Formula & Symmetry & System & Theory & Remark & Result \\
\hline
SiSn & P63mc & +1.5% biaxial strain in the (0001) plane & LDA & - & energy relative to the unstrained structure 5.740 meV atom⁻¹; average in-plane normal stress (+ tensile, − compressive) 2.285 GPa \\
ZB InP & - & +1.5% uniaxial strain along [001] & rev-vdW-DF2 & - & energy relative to the unstrained structure 0.992 meV atom⁻¹; applied uniaxial stress (σ > 0 for tension) 0.816 GPa \\
AlIn2N3 & P-3m1 & +2.4% uniaxial strain along [0001] & PET-MAD-S 1.6 (machine-learned potential) & - & energy relative to the unstrained structure 8.192 meV atom⁻¹; applied uniaxial stress (σ > 0 for tension) 9.829 GPa \\
α-GeTe & R3m & -1% uniaxial strain along [1-100] & SevenNet-l3i5 (machine-learned potential) & - & energy relative to the unstrained structure 0.465 meV atom⁻¹; applied uniaxial stress (σ > 0 for tension) -0.519 GPa \\
Pb2S2SeSn & I4/mmm & +1.5% biaxial strain in the (001) plane, other dimensions held & PET-OMat-S (machine-learned potential) & - & energy relative to the unstrained structure 4.796 meV atom⁻¹; average in-plane normal stress (+ tensile, − compressive) 1.804 GPa \\
MgO2Zn & R-3m & +3% biaxial strain in the (0001) plane & LDA & - & energy relative to the unstrained structure 18.32 meV atom⁻¹; average in-plane normal stress (+ tensile, − compressive) 10.46 GPa \\
antiperovskite AlCTi3 & - & -2.25% biaxial strain in the (001) plane & PET-OMAD-S (machine-learned potential) & - & energy relative to the unstrained structure 16.61 meV atom⁻¹; average in-plane normal stress (+ tensile, − compressive) -8.658 GPa \\
niccolite (AsNi) & - & +0.75% uniaxial strain along [0001] & CHGNet 0.3.0 (machine-learned potential) & - & energy relative to the unstrained structure 0.199 meV atom⁻¹; applied uniaxial stress (σ > 0 for tension) 0.568 GPa \\
spinel Mg2O4Si & - & -0.8% biaxial strain in the (001) plane & PET-MAD-S 1.6 (machine-learned potential) & - & energy relative to the unstrained structure 1.408 meV atom⁻¹; average in-plane normal stress (+ tensile, − compressive) -3.063 GPa \\
AlInN2 & R-3m & +2% biaxial strain in the (0001) plane, other dimensions held & PET-OMat-S (machine-learned potential) & - & energy relative to the unstrained structure 12.71 meV atom⁻¹; average in-plane normal stress (+ tensile, − compressive) 9.056 GPa \\
AuIn2 & Fm-3m & +3% biaxial strain in the (111) plane & PBE & doubtful & energy relative to the unstrained structure 12.98 meV atom⁻¹ \\
Cu2O & Pn-3m & -0.5% biaxial strain in the (001) plane & rigid-ion Morse (force field) & - & energy relative to the unstrained structure -0.051 meV atom⁻¹; average in-plane normal stress (+ tensile, − compressive) 0.123 GPa \\
Ba2CuO2Cl & R-3m & +0.5% uniaxial strain along [0001] & PET-MAD-S 1.6 (machine-learned potential) & - & energy relative to the unstrained structure 0.090 meV atom⁻¹; applied uniaxial stress (σ > 0 for tension) 0.228 GPa \\
fluorite-type Cl2Sr & - & +3% biaxial strain in the (001) plane & LDA & - & energy relative to the unstrained structure 12.84 meV atom⁻¹; average in-plane normal stress (+ tensile, − compressive) 2.489 GPa \\
B2NP & Cm & +0.75% uniaxial strain along [010] & r²SCAN+D3(BJ) & - & energy relative to the unstrained structure 0.838 meV atom⁻¹ \\
zinc-blende SeZn & F-43m & +2% biaxial strain in the (001) plane & MACE-MPA-0 (machine-learned potential) & - & energy relative to the unstrained structure 3.875 meV atom⁻¹; average in-plane normal stress (+ tensile, − compressive) 1.273 GPa \\